DFT results

r2SCAN+rVV10 predicts that GeInSbSe (P3m1) (remark: doubtful) has a me* of 0.13 m_e.